compound & space group & system & theory & result & lab value \\
\hline
MgPb$_{3}$Se$_{3}$Te & Pmm2 & - & SCAN & calculated minimum direct band gap 0.369 eV & - \\
NaAu$_{3}$HfTe$_{4}$ & P-43m & biaxial ε$_{∥}$ = +2.4%, (001) plane & r²SCANh & calculated minimum direct band gap 1.553 eV & - \\
C$_{6}$H$_{8}$Cl$_{2}$N$_{2}$Ni & P2/c & at p = 1.5 GPa & HSE06 hybrid DFT & calculated minimum direct band gap 3.701 eV & - \\
Ba$_{4}$BiI$_{5}$ & Immm & +2.25% shear, axes [010] and [001] & HSE06 hybrid DFT & calculated minimum direct band gap 1.879 eV & - \\
Mg$_{3}$Al$_{2}$SiO$_{8}$ & Cm & biaxial ε$_{∥}$ = -0.5%, (010) plane & HSE06 hybrid DFT & calculated minimum direct band gap 5.461 eV & - \\
KLuO$_{2}$ & P6$_{3}$/mmc & at p = 10 GPa & PBEsol+D3(BJ) & calculated minimum direct band gap 3.899 eV & - \\
Rb2Na2Pb4SbAs3 & Cm & +1% biaxial strain in the (001) plane & HSE06 hybrid DFT & calculated minimum direct band gap 0.924 eV; m$_{h}$* (harmonic average over directions) 0.387 m₀; elastic strain energy 0.895 meV per atom; mean in-plane stress (negative in compression) 0.420 GPa & - \\
Cs$_{2}$Rb$_{2}$Cu$_{2}$PAs & Pm & - & HSE06 hybrid DFT & calculated minimum direct band gap 1.679 eV & - \\
C$_{6}$H$_{6}$N$_{2}$OS$_{2}$ & P2$_{1}$ & - & rVV10 & calculated minimum direct band gap 1.634 eV & - \\
Ge6STe5 & C2/m & - & HSE06 hybrid DFT & calculated minimum direct band gap 0.405 eV & - \\
BaCu$_{4}$Se$_{3}$ & Cmcm & - & HSE06 hybrid DFT & calculated minimum direct band gap 0.939 eV & - \\
SnO$_{2}$ & Fd-3m & - & HSE06 hybrid DFT & calculated minimum direct band gap 3.703 eV & SnO2 (P42/mnm): band gap 3.6 eV (bulk) \\
Be$_{2}$Zn$_{3}$SSe$_{4}$ & I-4m2 & - & HSE06 hybrid DFT & calculated minimum direct band gap 3.097 eV & - \\
Sn$_{2}$HfGeO$_{6}$ & R3 & - & HSE12 & calculated minimum direct band gap 3.929 eV & - \\
Hf$_{2}$Sn$_{3}$S$_{4}$Se$_{6}$ & P3m1 & biaxial ε$_{∥}$ = -0.75%, (0001) plane & r²SCAN+rVV10 & calculated minimum direct band gap 1.318 eV & - \\
La$_{2}$TaNbO$_{8}$ & C2 & biaxial ε$_{∥}$ = -1.6%, (100) plane & HSE06 hybrid DFT & calculated minimum direct band gap 5.535 eV & - \\